Q: What does r2SCAN on r2SCAN+rVV10 geometries give for a surface O atom (bonded to Hf, and to Nb of the adsorbate; accepting an H bond from O; level with the adsorbate-free surface's top heavy atom) beside intact adsorbed NbCl5 on amorphous HfO2 with 6.7 OH per nm² (coverage 0.84 per nm²) (remark: one small patch, and a learned potential made the glass; a bond of the surface opens)?
A: The Bader charge of O (ground state) is -1.15 e and the Bader charge of O (with the core hole, counting its charge) is -0.75 e.

Task: estimate the r²SCAN result for the Hf–vacancy complex (Hf_La–V_O) in hexagonal La2O3 (space group P-3m1, no. 164) (charge +1, on the O site with 6 La at 2.73 Å, atom: O with 1 Hf at 2.04 Å and 3 La at 2.43 to 2.48 Å, 2.0 Å from the defect) (remark: leaves out electrons in basins with no nucleus).
Answer: Bader charge of O (ground state) -1.36 e and change in the Bader charge of O (from the perfect crystal) 0.00 e

Q: What does r²SCAN give for Ti on Zr's site next to interstitial O in monoclinic ZrO2 (space group P21/c) (charge 0)?
A: The Bader charge of O (one atom 1.1 Å from the defect's centre) is -0.70 e, the Bader charge of O (one atom 1.5 Å from the defect's centre) is -0.67 e, the Bader charge of O (one atom 2.1 Å from the defect's centre, the lower in value of 2 sorts there) is -1.32 e, the Bader charge of O (one atom 2.1 Å from the defect's centre, the higher in value of 2 sorts there) is -1.25 e, the Bader charge of O (one atom 2.2 Å from the defect's centre) is -1.31 e and the Bader charge of Zr (one atom 2.5 Å from the defect's centre) is 2.66 e.